Relaxed structures from a DFT study of interstitial Mo in Ge4SeS3 (P-1)

They can include metastable forms and reference structures, such as a clean host or a free molecule. Learned potentials proposed many of the starting structures, and made any amorphous part.

A periodic cell (Ge32MoS24Se8, charge +2), relaxed in r2SCAN+rVV10 with forces of up to 0.25 eV/Å left:
65
Lattice="2.3529 -11.3034 -0.0003 -11.5463 -0.0593 -0.0006 -3.515 2.8268 -10.6645" pbc="T T T"
Ge -4.881 -4.649 -10.314
Ge -13.806 -1.457 -10.301
Ge -6.787 -7.542 -9.404
Ge -12.534 -7.46 -9.333
S -6.894 -5.1 -9.265
Ge -10.274 -4.703 -9.339
Mo -2.864 -3.598 -9.312
Ge -8.137 -1.73 -9.324
Ge -11.373 0.966 -9.343
Ge -5.745 1.155 -9.269
S -4.851 -2.026 -9.168
S -13.797 0.612 -9.225
S -9.147 -7.94 -9.082
S -3.407 -7.732 -9.1
S -10.464 -2.264 -9.09
S -8.141 0.704 -8.989
S -12.531 -5.142 -8.737
S -3.916 -4.789 -7.225
Se -1.885 -2.204 -7.164
S -9.571 -5.112 -7.007
S -10.982 0.562 -6.977
S -5.196 0.759 -6.975
Se -0.463 -7.863 -6.855
Se -6.287 -7.743 -6.909
Se -7.635 -2.143 -6.892
Ge -3.755 -7.188 -6.785
Ge -7.195 -4.668 -6.797
Ge -10.935 -1.889 -6.753
Ge -5.136 -1.653 -6.797
Ge -2.763 0.882 -6.753
Ge -9.487 -7.506 -6.711
Ge -8.596 0.997 -6.623
Ge -1.992 -4.342 -5.876
Ge -9.842 -9.651 -4.064
Ge -7.601 -6.84 -4.056
Ge -4.136 -9.482 -3.968
Ge -5.432 -3.838 -3.987
Ge -3.148 -1.05 -3.974
Ge -8.91 -1.132 -3.927
Ge -1.803 -6.784 -3.837
Ge -11.079 -3.991 -3.779
S -7.489 -9.233 -3.69
Se -5.123 -6.348 -3.711
S -3.081 -3.429 -3.708
Se -12.143 -0.874 -3.71
Se -6.381 -0.714 -3.736
S -1.721 -9.163 -3.57
S -8.728 -3.574 -3.56
Se -10.88 -6.475 -3.375
S 1.266 -9.271 -1.607
S -4.619 -9.18 -1.606
S -7.962 -6.447 -1.597
S -5.866 -3.503 -1.552
S -9.254 -0.706 -1.57
S -3.532 -0.633 -1.519
S -2.407 -6.298 -1.423
S -0.073 -3.416 -1.391
Ge -6.981 -9.597 -1.289
Ge -1.092 -9.593 -1.332
Ge -8.148 -4.069 -1.319
Ge -4.819 -6.788 -1.169
Ge -11.639 -0.983 -1.166
Ge -5.965 -1.037 -1.228
Ge -10.181 -7.03 -0.982
Ge -2.374 -3.962 -0.441

A periodic cell (Ge32MoS24Se8, charge +2, atomic moments summing to 1.6 μB), relaxed in r2SCAN+rVV10 with forces of up to 0.14 eV/Å left:
65
Lattice="2.3529 -11.3034 -0.0003 -11.5463 -0.0593 -0.0006 -3.515 2.8268 -10.6645" pbc="T T T"
Ge -4.912 -4.749 -10.235
Ge -13.698 -1.438 -10.147
Ge -6.809 -7.563 -9.393
Ge -1.023 -7.462 -9.379
Ge -10.272 -4.657 -9.384
Ge -8.12 -1.73 -9.348
Ge -11.388 0.991 -9.316
Ge -5.742 1.141 -9.268
S -6.94 -5.127 -9.235
Mo -2.899 -3.662 -9.16
S -4.846 -2.003 -9.155
S -9.167 -7.921 -9.069
S -3.428 -7.739 -9.099
S -10.469 -2.242 -9.095
S -13.807 0.664 -9.128
S -12.571 -5.165 -8.957
S -8.135 0.698 -8.998
S -3.935 -4.776 -7.154
Se -1.891 -2.198 -7.125
S -9.631 -5.085 -7.039
S -10.969 0.566 -6.959
S -5.218 0.775 -6.958
Se -6.295 -7.755 -6.897
Se -0.499 -7.813 -6.867
Se -7.645 -2.135 -6.9
Ge -3.772 -7.216 -6.773
Ge -7.265 -4.657 -6.762
Ge -5.143 -1.634 -6.78
Ge -9.525 -7.474 -6.705
Ge -10.916 -1.882 -6.747
Ge -2.788 0.947 -6.687
Ge -8.584 0.99 -6.622
Ge -2.008 -4.324 -5.805
Ge -9.858 -9.642 -4.036
Ge -4.148 -9.485 -3.98
Ge -7.607 -6.822 -4.019
Ge -5.406 -3.84 -3.989
Ge -3.123 -1.059 -3.972
Ge -1.81 -6.786 -3.878
Ge -8.897 -1.138 -3.943
Ge -11.074 -3.972 -3.822
S -7.507 -9.218 -3.668
Se -5.119 -6.35 -3.714
S -3.041 -3.451 -3.685
Se -12.127 -0.864 -3.714
Se -6.371 -0.712 -3.746
S -1.731 -9.162 -3.603
S -8.727 -3.574 -3.61
Se -10.882 -6.467 -3.55
S -4.614 -9.187 -1.613
S 1.223 -9.246 -1.587
S -7.98 -6.405 -1.579
S -5.779 -3.502 -1.581
S -9.241 -0.719 -1.576
S -3.506 -0.669 -1.539
S -2.324 -6.348 -1.411
S 0.02 -3.5 -1.386
Ge -6.981 -9.603 -1.288
Ge -1.141 -9.62 -1.346
Ge -8.117 -3.992 -1.323
Ge -4.776 -6.793 -1.187
Ge -11.611 -1.058 -1.178
Ge -5.923 -1.07 -1.245
Ge -10.245 -6.97 -1.117
Ge -2.287 -3.98 -0.503

A periodic cell (Ge72MoS54Se18, charge +2), relaxed in r2SCAN+rVV10:
145
Lattice="6.8548 8.5378 -10.6638 6.9353 8.5062 10.6651 10.3842 -8.4173 -10.6642" pbc="T T T"
Ge 17.402 1.143 -20.013
Ge 14.6 1.362 -17.479
Ge 13.09 4.734 -14.653
Ge 14.235 -0.923 -14.605
Ge 16.465 1.873 -14.554
Ge 18.848 4.782 -14.589
Se 13.22 2.206 -14.392
Se 18.976 2.262 -14.364
S 16.578 -0.542 -14.274
S 15.466 5.093 -14.343
S 21.215 5.18 -14.278
S 12.619 5.062 -12.288
S 11.602 -3.501 -12.228
S 13.692 -0.588 -12.185
S 10.308 2.293 -12.23
S 16.059 2.278 -12.184
S 18.353 5.118 -12.223
Ge 11.422 -1.131 -11.984
Ge 10.233 4.715 -11.982
Ge 15.958 4.708 -11.954
Ge 13.676 1.896 -11.884
Ge 12.54 7.469 -11.933
Ge 18.232 7.533 -11.914
Ge 9.268 -1.296 -10.32
Mo 8.661 -3.518 -9.379
Ge 15.065 -1.647 -9.399
Ge 11.727 1.161 -9.364
Ge 8.129 4.004 -9.41
Ge 19.664 4.056 -9.377
Ge 18.504 9.57 -9.417
Ge 12.871 -4.539 -9.313
Ge 17.382 1.182 -9.32
Ge 13.947 4.006 -9.317
Ge 10.478 6.777 -9.327
Ge 16.239 6.766 -9.278
Ge 22.015 6.856 -9.308
S 9.315 0.758 -9.223
S 12.696 -2.121 -9.109
S 11.571 3.561 -9.067
S 10.382 9.197 -9.056
S 16.145 9.188 -9.08
S 21.95 9.297 -9.105
S 14.991 0.781 -9.031
S 17.294 3.602 -9.037
S 8.081 6.388 -9.024
S 13.852 6.412 -8.993
S 19.613 6.476 -9.017
S 10.536 -5.008 -8.793
S 7.695 -4.786 -7.285
Se 9.7 -2.181 -7.226
S 12.112 0.704 -7.019
S 6.343 0.773 -7.011
S 10.976 6.358 -6.969
Se 15.502 -2.037 -6.905
Ge 6.436 -1.644 -6.857
Se 8.652 3.492 -6.935
Se 20.153 3.68 -6.877
S 5.203 6.401 -6.945
S 16.771 6.401 -6.91
Se 7.481 9.189 -6.868
Se 13.243 9.275 -6.897
Se 19.01 9.357 -6.936
Ge 12.184 -1.731 -6.793
Ge 8.739 0.949 -6.774
Se 14.407 3.602 -6.818
Ge 14.492 1.05 -6.674
Ge 11.146 3.941 -6.705
Ge 5.349 4 -6.673
Ge 16.929 3.986 -6.673
Ge 19.152 6.813 -6.66
Ge 9.997 9.589 -6.682
Ge 15.779 9.625 -6.719
Ge 7.591 6.686 -6.635
Ge 13.333 6.755 -6.63
Ge 9.856 -4.511 -6.324
Ge 8.445 -1.035 -3.971
Ge 5.073 1.848 -3.968
Ge 16.674 1.852 -4.035
Ge 18.901 4.625 -4.012
Ge 14.266 13.17 -3.967
Ge 14.24 -0.981 -3.944
Ge 10.796 1.898 -3.938
Ge 7.321 4.616 -3.95
Ge 9.715 7.559 -3.945
Ge 11.865 10.233 -3.924
Ge 17.636 10.364 -3.906
Se 5.198 -0.679 -3.76
Se 10.963 -0.636 -3.756
Ge 13.106 4.686 -3.835
Ge 15.409 7.519 -3.818
S 7.446 2.198 -3.67
S 19.016 2.237 -3.65
Se 4.053 4.976 -3.684
Se 9.834 5.011 -3.693
Se 14.401 10.634 -3.713
S 16.639 13.568 -3.679
S 13.202 2.291 -3.563
S 12 7.912 -3.518
S 17.76 7.919 -3.548
Se 15.582 5.026 -3.358
S 2.31 -0.684 -1.557
S 8.054 -0.65 -1.601
S 4.606 2.141 -1.587
S 16.198 2.125 -1.595
S 10.291 2.183 -1.596
S 6.91 5.018 -1.576
S 9.117 7.875 -1.574
S 11.446 10.752 -1.551
S 13.782 13.502 -1.593
S 13.803 -0.517 -1.511
S 12.493 5.086 -1.433
S 14.87 8.032 -1.434
Ge 2.235 1.726 -1.26
Ge 7.908 1.757 -1.314
Ge 13.853 1.809 -1.345
Ge 6.764 7.451 -1.264
Ge 11.375 13.144 -1.263
Ge 4.561 4.552 -1.186
Ge 10.066 4.579 -1.204
Ge 9.077 10.294 -1.222
Ge 14.857 10.526 -1.214
Ge 13.732 15.912 -1.206
Ge 16.295 4.441 -1.01
Ge 12.541 7.471 -0.555
Ge 13.568 3.909 0.325
Ge 5.899 1.094 1.28
Ge 8.19 3.927 1.299
Ge 10.344 6.876 1.29
S 11.564 3.472 1.42
S 13.636 6.568 1.448
Ge 12.7 9.725 1.352
S 5.838 3.519 1.642
S 8.017 6.357 1.601
S 12.67 12.125 1.599
S 10.324 9.288 1.671
S 8.843 3.485 3.634
S 3.008 3.463 3.696
Se 10.865 6.427 3.719
S 7.503 9.179 3.717
Ge 11.215 3.912 3.874
Ge 5.354 3.857 4.017
Ge 7.635 6.764 3.982
Ge 9.868 9.568 4.049
Ge 9.62 7.441 6.726
Se 6.374 7.763 6.953

A periodic cell (Ge32MoS24Se8, charge -2), relaxed in r2SCAN+rVV10 with forces of up to 0.15 eV/Å left:
65
Lattice="2.3529 -11.3034 -0.0003 -11.5463 -0.0593 -0.0006 -3.515 2.8268 -10.6645" pbc="T T T"
Mo -12.259 -3.214 -10.534
Ge -10.354 -4.894 -9.899
Ge -1.252 -7.121 -9.539
Ge -6.87 -7.447 -9.43
Ge -8.268 -1.803 -9.44
Ge -5.776 1.053 -9.391
Ge -4.4 -4.747 -9.276
Ge -11.381 0.831 -9.349
S -9.224 -7.907 -9.19
Ge -2.31 -1.76 -9.186
S -3.553 -7.863 -9.085
S -10.669 -1.94 -9.074
S -13.825 0.536 -9.082
S -6.905 -5.063 -9.029
S -1.716 -4.794 -9.014
S -4.609 -2.26 -9.025
S -8.14 0.62 -9.044
S -9.969 -5.004 -7.398
Se -0.639 -7.749 -7.073
S -5.198 0.62 -7.034
Se -6.425 -7.847 -6.91
Ge -9.688 -7.357 -6.914
S -4.175 -5.011 -6.88
Se -7.624 -2.185 -6.941
S -10.96 0.584 -6.889
Ge -7.636 -4.721 -6.773
Se -1.861 -2.106 -6.739
Ge -10.861 -1.842 -6.654
Ge -5.109 -1.789 -6.661
Ge -2.844 1.048 -6.723
Ge -3.952 -7.411 -6.612
Ge -1.759 -4.651 -6.616
Ge -8.595 0.942 -6.634
Ge -9.904 -9.491 -4.044
Ge -4.121 -9.474 -3.959
Ge -7.339 -6.762 -4.039
Ge -1.649 -6.733 -3.946
Se -10.568 -6.39 -3.909
Ge -5.2 -3.98 -3.895
Ge -11.018 -3.839 -3.91
Ge -8.889 -1.07 -3.891
S -7.499 -9.193 -3.773
Se -4.786 -6.459 -3.817
Ge -3.111 -1.155 -3.846
S -1.725 -9.161 -3.729
Se -12.147 -0.707 -3.705
Se -6.374 -0.722 -3.742
S -2.866 -3.535 -3.513
S -8.715 -3.448 -3.526
S -4.569 -9.239 -1.596
S 1.066 -9.099 -1.649
S -7.195 -6.514 -1.625
S -1.437 -6.419 -1.522
S -5.838 -3.53 -1.527
S 0.027 -3.338 -1.506
S -3.521 -0.695 -1.522
S -9.312 -0.605 -1.515
Ge -6.948 -9.459 -1.404
Ge -10.539 -6.716 -1.443
Ge -1.301 -9.551 -1.332
Ge -2.216 -4.096 -1.155
Ge -5.911 -1.163 -1.243
Ge -11.667 -0.986 -1.205
Ge -8.289 -3.662 -1.095
Ge -4.863 -6.862 -0.849

A periodic cell (Ge32MoS24Se8, charge -1, atomic moments summing to 0.9 μB), relaxed in r2SCAN+rVV10:
65
Lattice="2.3529 -11.3034 -0.0003 -11.5463 -0.0593 -0.0006 -3.515 2.8268 -10.6645" pbc="T T T"
Mo -12.239 -3.213 -10.513
Ge -10.288 -4.907 -9.906
Ge -1.214 -7.178 -9.509
Ge -8.239 -1.802 -9.47
Ge -6.852 -7.472 -9.427
Ge -5.775 1.046 -9.389
Ge -4.441 -4.753 -9.277
Ge -11.404 0.853 -9.34
S -9.216 -7.956 -9.174
Ge -2.354 -1.766 -9.162
S -3.533 -7.864 -9.08
S -10.647 -2.045 -9.069
S -13.848 0.526 -9.083
S -8.142 0.617 -9.056
S -6.909 -5.081 -9.032
S -1.699 -4.846 -9.027
S -4.634 -2.262 -9.023
S -9.942 -5.053 -7.383
Se -0.63 -7.758 -7.046
Se -7.654 -2.196 -6.957
S -5.21 0.62 -7.029
Se -6.414 -7.863 -6.909
Ge -9.673 -7.394 -6.882
S -4.178 -5.025 -6.885
S -10.974 0.57 -6.905
Ge -7.621 -4.736 -6.769
Se -1.878 -2.108 -6.734
Ge -10.883 -1.837 -6.652
Ge -5.151 -1.789 -6.651
Ge -2.854 1.04 -6.711
Ge -3.935 -7.433 -6.633
Ge -1.777 -4.657 -6.625
Ge -8.593 0.926 -6.649
Ge -9.905 -9.463 -4.018
Ge -4.123 -9.475 -3.977
Ge -7.341 -6.764 -4.042
Ge -1.676 -6.725 -3.956
Se -10.595 -6.352 -3.909
Ge -5.201 -3.964 -3.9
Ge -11.017 -3.805 -3.905
Ge -8.876 -1.066 -3.892
S -7.498 -9.189 -3.75
Se -4.794 -6.447 -3.808
Ge -3.111 -1.13 -3.848
S -1.726 -9.147 -3.713
Se -12.151 -0.677 -3.695
Se -6.367 -0.721 -3.748
S -8.699 -3.456 -3.515
S -2.862 -3.516 -3.528
S -4.584 -9.228 -1.606
S 1.079 -9.026 -1.615
S -7.189 -6.492 -1.618
Ge 0.949 -6.614 -1.462
S -1.474 -6.398 -1.526
S -5.826 -3.515 -1.526
S 0.033 -3.336 -1.516
S -3.508 -0.674 -1.522
S -9.295 -0.605 -1.517
Ge -6.942 -9.475 -1.402
Ge -1.297 -9.532 -1.318
Ge -2.231 -4.063 -1.175
Ge -5.893 -1.141 -1.246
Ge -11.655 -0.986 -1.208
Ge -8.261 -3.634 -1.127
Ge -4.846 -6.834 -0.927

A periodic cell (Ge72MoS54Se18, charge +4, atomic moments summing to 1.7 μB), relaxed in r2SCAN+rVV10:
145
Lattice="6.8548 8.5378 -10.6638 6.9353 8.5062 10.6651 10.3842 -8.4173 -10.6642" pbc="T T T"
S 15.545 -1.982 -17.605
Se 17.8 0.845 -17.57
Ge 14.584 1.369 -17.47
Ge 12.976 4.769 -14.658
Ge 14.198 -0.907 -14.611
Ge 18.837 4.793 -14.565
Ge 16.459 1.863 -14.543
Se 13.186 2.239 -14.398
S 15.394 5.14 -14.422
Se 14.404 -3.421 -14.342
S 16.548 -0.532 -14.255
Se 18.963 2.27 -14.342
S 21.193 5.194 -14.268
S 12.604 5.083 -12.284
S 11.546 -3.46 -12.226
S 13.635 -0.557 -12.169
S 10.294 2.308 -12.239
S 16.025 2.293 -12.195
S 18.321 5.135 -12.215
Ge 11.389 -1.098 -12.023
Ge 10.215 4.737 -11.977
Ge 15.954 4.702 -11.951
Ge 13.621 1.94 -11.889
Ge 12.509 7.491 -11.932
Ge 18.175 7.56 -11.912
Ge 9.313 -1.187 -10.34
Ge 10.489 -7.377 -9.396
Ge 12.865 -4.5 -9.355
Ge 15.056 -1.619 -9.385
Ge 8.091 4.041 -9.403
Ge 19.651 4.066 -9.359
Ge 18.461 9.543 -9.403
Mo 8.622 -3.494 -9.276
Ge 11.753 1.197 -9.347
Ge 17.383 1.193 -9.301
Ge 13.927 4.033 -9.302
Ge 10.446 6.803 -9.313
Ge 16.206 6.777 -9.261
Ge 21.98 6.88 -9.301
S 9.332 0.809 -9.222
S 12.665 -2.089 -9.111
S 11.56 3.586 -9.051
S 10.334 9.226 -9.059
S 16.102 9.193 -9.064
S 21.893 9.335 -9.101
S 10.522 -4.988 -8.972
S 14.989 0.802 -9.033
S 17.278 3.616 -9.03
S 8.048 6.422 -9.011
S 13.82 6.434 -9.003
S 19.583 6.483 -9.027
S 7.633 -4.743 -7.244
Se 9.64 -2.127 -7.194
S 12.112 0.712 -7.004
S 6.344 0.767 -7.006
S 10.95 6.388 -6.952
Se 15.476 -2.02 -6.89
Se 8.629 3.525 -6.942
Se 20.14 3.676 -6.861
S 16.746 6.409 -6.9
Se 13.203 9.286 -6.878
Se 18.992 9.354 -6.931
Ge 6.444 -1.653 -6.812
Ge 12.169 -1.725 -6.792
Se 14.385 3.614 -6.806
Ge 8.716 0.986 -6.739
Ge 14.495 1.057 -6.673
Ge 5.332 4.024 -6.662
Ge 11.116 3.977 -6.694
Ge 16.904 3.998 -6.67
Ge 13.313 6.764 -6.652
Ge 19.135 6.812 -6.668
Ge 9.931 9.642 -6.695
Ge 15.734 9.642 -6.704
Ge 7.546 6.756 -6.634
Ge 9.626 -4.326 -5.98
Ge 16.669 1.876 -4.059
Ge 18.892 4.603 -4.08
Ge 14.218 -0.96 -3.951
Ge 8.406 -0.946 -3.994
Ge 5.047 1.867 -3.977
Ge 7.286 4.627 -3.958
Ge 14.233 13.219 -3.971
Ge 10.752 1.912 -3.946
Ge 13.068 4.665 -3.9
Ge 9.665 7.567 -3.891
Ge 15.385 7.563 -3.871
Ge 11.857 10.276 -3.886
Ge 17.607 10.402 -3.92
Se 5.179 -0.663 -3.761
Se 10.932 -0.614 -3.757
Se 16.722 -0.617 -3.684
S 7.422 2.215 -3.673
Se 9.801 5.029 -3.695
Se 14.372 10.681 -3.69
S 16.61 13.581 -3.679
S 19.001 2.239 -3.648
S 13.171 2.285 -3.569
S 17.73 7.946 -3.562
S 12.018 7.898 -3.45
Se 15.54 5.057 -3.398
S 2.305 -0.681 -1.574
S 8.03 -0.645 -1.623
S 4.592 2.15 -1.583
S 10.265 2.191 -1.597
S 16.149 2.175 -1.559
S 6.884 5.025 -1.57
S 13.758 13.525 -1.582
S 13.759 -0.481 -1.509
S 12.481 5.095 -1.477
S 9.104 7.887 -1.537
S 14.854 8.038 -1.467
S 11.434 10.756 -1.531
Ge 13.802 1.828 -1.359
Ge 2.232 1.723 -1.251
Ge 7.876 1.766 -1.307
Ge 4.533 4.549 -1.172
Ge 10.02 4.574 -1.196
Ge 6.736 7.443 -1.227
Ge 9.049 10.315 -1.189
Ge 14.847 10.565 -1.194
Ge 11.361 13.164 -1.24
Ge 13.736 15.928 -1.182
Ge 16.27 4.462 -1.093
Ge 12.433 7.556 -0.985
Ge 13.454 3.875 0.32
Ge 5.86 1.116 1.295
Ge 8.147 3.954 1.308
Ge 10.363 6.856 1.266
Ge 12.726 9.72 1.333
S 11.499 3.455 1.415
S 13.676 6.55 1.481
S 5.792 3.54 1.633
S 8.005 6.381 1.606
S 10.348 9.271 1.635
S 12.648 12.135 1.622
S 8.806 3.501 3.645
S 2.936 3.507 3.678
Se 10.872 6.429 3.722
S 7.506 9.188 3.728
Ge 11.167 3.923 3.911
Ge 5.285 3.869 4.007
Ge 7.615 6.772 3.986
Ge 9.885 9.552 4.019
Ge 9.605 7.45 6.699

A periodic cell (Ge72MoS54Se18, charge +2), relaxed in r2SCAN+rVV10:
145
Lattice="6.8548 8.5378 -10.6638 6.9353 8.5062 10.6651 10.3842 -8.4173 -10.6642" pbc="T T T"
Ge 14.47 1.231 -17.311
Ge 14.215 -0.855 -14.652
Ge 13.096 4.767 -14.651
Ge 16.502 1.924 -14.613
Se 14.363 -3.399 -14.493
Ge 18.985 4.877 -14.504
S 16.599 -0.504 -14.387
Se 13.24 2.234 -14.431
Se 19.033 2.31 -14.379
S 15.472 5.125 -14.353
S 21.32 5.325 -14.029
S 11.472 -3.428 -12.279
S 13.756 -0.586 -12.284
S 10.341 2.201 -12.29
S 16.089 2.287 -12.259
S 12.611 5.071 -12.279
S 18.345 5.149 -12.211
Ge 11.365 -1.002 -12.003
Ge 10.236 4.626 -11.998
Ge 15.951 4.722 -11.986
Ge 13.71 1.834 -11.935
Mo 22.417 6.556 -11.945
Ge 12.52 7.491 -11.921
Ge 18.223 7.564 -11.94
Ge 8.253 3.877 -9.713
Ge 21.71 7.059 -9.633
Ge 9.279 -1.691 -9.457
Ge 15.06 -1.638 -9.459
Ge 13.907 4.017 -9.455
Ge 19.627 4.107 -9.469
Ge 10.334 -7.319 -9.381
Ge 12.841 -4.529 -9.393
Ge 11.648 1.12 -9.388
Ge 17.409 1.153 -9.38
Ge 10.667 6.835 -9.401
Ge 16.189 6.853 -9.391
S 8.214 6.342 -9.196
S 10.402 -4.982 -9.144
S 12.687 -2.11 -9.125
S 9.251 0.713 -9.094
S 15.016 0.777 -9.114
S 11.547 3.549 -9.102
S 17.318 3.611 -9.135
S 13.81 6.438 -9.078
S 19.479 6.515 -9.104
S 10.371 9.227 -9.088
S 16.076 9.27 -9.098
S 21.782 9.379 -9.097
S 5.15 6.37 -7.413
Se 8.589 3.593 -7.092
S 7.521 -4.924 -7.011
Se 9.771 -2.101 -6.968
S 6.363 0.716 -7.018
S 12.155 0.711 -7.032
Se 14.391 3.622 -6.968
Se 20.141 3.657 -7.024
S 10.942 6.39 -7.032
S 16.718 6.42 -7.018
Se 7.414 9.207 -7.003
Se 15.534 -2.03 -6.936
Se 13.177 9.284 -6.935
Se 18.924 9.324 -6.948
Ge 12.286 -1.694 -6.751
Ge 5.27 4.035 -6.791
Ge 7.473 6.695 -6.835
Ge 9.895 -4.612 -6.715
Ge 6.497 -1.696 -6.693
Ge 8.746 1.088 -6.733
Ge 14.524 1.088 -6.74
Ge 11.075 3.973 -6.749
Ge 16.887 4.017 -6.731
Ge 13.321 6.752 -6.702
Ge 19.065 6.807 -6.67
Ge 9.96 9.624 -6.736
Ge 15.69 9.668 -6.721
Ge 14.283 -1.031 -4.303
Ge 8.407 -1.011 -3.991
Ge 4.982 1.881 -3.977
Ge 10.754 1.932 -3.989
Ge 7.252 4.639 -3.995
Ge 13.021 4.688 -4.005
Ge 18.77 4.655 -3.972
Ge 15.416 7.516 -4.006
Ge 9.593 7.594 -3.966
Ge 17.663 10.311 -3.996
Ge 16.54 1.801 -3.884
Ge 11.896 10.374 -3.926
Se 10.89 -0.599 -3.763
Se 15.551 4.983 -3.771
Se 9.755 5.051 -3.784
Se 14.422 10.599 -3.761
Ge 14.233 13.138 -3.845
Se 5.065 -0.641 -3.721
S 7.369 2.238 -3.703
S 13.126 2.306 -3.701
S 17.791 7.9 -3.704
S 11.955 7.969 -3.662
S 16.623 13.569 -3.656
S 18.928 2.238 -3.649
Se 16.628 -0.719 -3.442
S 13.692 -0.473 -1.839
S 8.01 -0.592 -1.623
S 4.52 2.23 -1.613
S 10.282 2.239 -1.619
S 16.053 2.23 -1.562
S 6.843 5.055 -1.637
S 12.611 5.068 -1.628
S 14.932 7.807 -1.626
S 9.102 7.88 -1.597
S 11.443 10.613 -1.46
S 13.942 13.261 -1.46
S 2.278 -0.576 -1.431
Ge 6.713 7.474 -1.364
Ge 7.896 1.833 -1.344
Ge 2.147 1.873 -1.306
Ge 13.654 1.908 -1.347
Ge 4.467 4.648 -1.333
Ge 10.226 4.653 -1.292
Ge 16.017 4.654 -1.278
Ge 12.533 7.46 -1.313
Ge 14.907 10.215 -1.296
Ge 9.017 10.276 -1.237
Ge 11.722 12.674 -0.463
Ge 14.069 15.986 -0.342
Ge 5.889 1.166 1.234
Ge 11.579 1.197 1.204
Ge 8.181 3.947 1.304
Ge 13.915 3.999 1.279
Ge 10.425 6.757 1.255
Ge 12.801 9.372 1.279
S 12.795 11.877 1.492
S 5.791 3.569 1.587
S 11.537 3.603 1.584
S 8.053 6.361 1.592
S 13.829 6.415 1.588
S 10.4 9.176 1.587
S 2.932 3.485 3.642
S 8.693 3.533 3.665
Se 10.915 6.422 3.75
S 7.537 9.175 3.656
Ge 9.912 9.521 3.942
Ge 5.312 3.853 3.956
Ge 11.064 3.895 3.967
Ge 7.668 6.767 3.957
Ge 9.478 7.417 6.778

A periodic cell (Ge72MoS54Se18), relaxed in r2SCAN+rVV10:
145
Lattice="6.8548 8.5378 -10.6638 6.9353 8.5062 10.6651 10.3842 -8.4173 -10.6642" pbc="T T T"
Se 17.807 0.894 -17.675
Ge 14.574 1.2 -17.401
Ge 14.27 -0.872 -14.628
Ge 16.49 1.855 -14.593
Ge 13.02 4.808 -14.603
Ge 18.837 4.794 -14.62
Se 13.213 2.278 -14.419
Se 18.996 2.263 -14.401
S 16.617 -0.539 -14.28
S 15.395 5.128 -14.278
S 21.211 5.141 -14.334
S 13.599 -0.514 -12.277
S 12.158 -3.989 -12.211
S 10.445 1.766 -12.185
S 16.066 2.277 -12.242
S 18.34 5.108 -12.248
S 12.447 5.177 -12.244
Ge 11.164 -0.9 -12.139
Ge 10.032 5.003 -12.041
Ge 13.665 1.882 -11.937
Ge 15.956 4.694 -11.936
Ge 18.297 7.517 -11.87
Mo 10.67 -2.782 -10.666
Ge 10.443 -7.256 -9.532
Ge 15.001 -1.62 -9.545
Ge 19.674 4.04 -9.457
Ge 17.366 1.174 -9.42
Ge 8.13 3.977 -9.417
Ge 13.873 4.001 -9.436
Ge 16.223 6.841 -9.384
Ge 22.005 6.899 -9.414
Ge 12.908 -4.582 -9.255
Ge 11.584 1.105 -9.334
Ge 10.466 6.788 -9.344
Ge 9.157 -1.552 -9.217
S 10.52 -4.763 -9.094
S 12.585 -2.21 -9.105
S 14.968 0.787 -9.117
S 11.496 3.527 -9.087
S 17.29 3.601 -9.132
S 8.074 6.406 -9.076
S 13.837 6.424 -9.076
S 19.62 6.462 -9.122
S 10.358 9.19 -9.072
S 16.115 9.262 -9.073
S 21.869 9.329 -9.118
S 9.151 0.792 -8.986
S 7.575 -4.916 -6.994
Se 15.479 -2.037 -7.011
S 12.126 0.704 -6.983
S 6.286 0.777 -6.973
Se 14.389 3.602 -6.954
Se 20.155 3.655 -6.954
S 10.992 6.347 -7.011
S 5.183 6.393 -7.05
S 16.776 6.39 -7.037
Se 8.597 3.642 -6.907
Se 13.21 9.264 -6.929
Se 18.998 9.303 -6.945
Se 9.721 -2.014 -6.774
Ge 16.912 3.979 -6.767
Ge 9.924 -4.527 -6.674
Ge 12.226 -1.681 -6.679
Ge 14.516 1.067 -6.733
Ge 11.131 3.939 -6.728
Ge 5.346 3.981 -6.746
Ge 13.361 6.73 -6.709
Ge 7.538 6.786 -6.721
Ge 19.154 6.762 -6.749
Ge 9.949 9.562 -6.698
Ge 15.722 9.654 -6.709
Ge 6.426 -1.617 -6.619
Ge 8.652 1.132 -6.608
Ge 15.415 7.564 -4.116
Ge 4.951 1.928 -3.95
Ge 16.537 1.906 -3.994
Ge 7.395 4.633 -3.985
Ge 18.978 4.579 -4.009
Ge 9.675 7.539 -4.008
Ge 14.239 13.192 -4.033
Ge 8.428 -1.006 -3.916
Ge 14.235 -0.989 -3.933
Ge 10.727 1.939 -3.94
Ge 13.098 4.665 -3.922
Se 15.679 5.037 -3.879
Ge 11.905 10.283 -3.948
Ge 17.654 10.298 -3.91
Se 5.173 -0.613 -3.766
S 18.955 2.148 -3.803
Se 4.19 5.01 -3.819
Se 9.973 5.016 -3.799
S 17.809 7.85 -3.79
Se 14.412 10.698 -3.762
S 16.649 13.431 -3.775
Se 10.931 -0.586 -3.675
Se 16.738 -0.591 -3.688
S 7.348 2.226 -3.694
S 13.108 2.256 -3.678
S 12.022 7.883 -3.694
S 14.866 7.937 -1.743
S 2.43 -1.046 -1.588
S 8.011 -0.598 -1.56
S 13.811 -0.576 -1.579
S 4.443 2.216 -1.583
S 10.149 2.303 -1.573
S 15.967 2.382 -1.627
S 7.252 4.969 -1.595
S 9.203 7.893 -1.613
S 11.481 10.707 -1.59
S 13.723 13.486 -1.636
S 13.117 5.027 -1.543
Ge 2.025 1.975 -1.398
Ge 15.86 4.83 -1.443
Ge 5.629 -0.972 -1.259
Ge 7.811 1.809 -1.318
Ge 13.63 1.856 -1.329
Ge 4.229 4.62 -1.287
Ge 9.832 4.691 -1.279
Ge 6.88 7.347 -1.267
Ge 12.602 7.387 -1.339
Ge 9.106 10.287 -1.258
Ge 14.977 10.258 -1.28
Ge 11.351 13.125 -1.323
Ge 13.831 15.858 -1.212
Ge 5.879 1.114 1.245
Ge 11.641 1.183 1.236
Ge 10.462 6.804 1.24
Ge 8.204 3.944 1.321
Ge 13.991 4.036 1.323
Ge 12.775 9.645 1.295
S 5.842 3.531 1.597
S 11.613 3.606 1.58
S 8.068 6.363 1.58
S 10.383 9.227 1.565
S 12.675 12.074 1.56
S 13.794 6.483 1.661
S 8.753 3.522 3.645
S 7.493 9.188 3.608
S 3.035 3.427 3.756
Se 10.893 6.425 3.753
Ge 11.131 3.888 3.945
Ge 7.589 6.799 3.938
Ge 9.879 9.531 3.927
Ge 5.389 3.865 3.975
Ge 9.632 7.333 6.668
